{"compound": "Mo(C6H6)(CO)3/N2H4 thermal ALD process for Mo on Mo(110)", "system": "doses: 10 Pa for 2 s then 100 Pa for 10 s, with 5 s purges", "method": "a mean-field microkinetic model on rev-vdW-DF2 (worse than guessing on published processes)", "remark": "this model missed its lab check; the model has no sink for the precursor's carbon, so any that stays limits growth; saturation is unsure, as dense layers rebuild the surface; no growth of Mo, with solid C favoured; that may be false, as this functional puts deposition too far uphill", "net GPC (Mo, 300 °C) [atoms/nm²]": 0.00}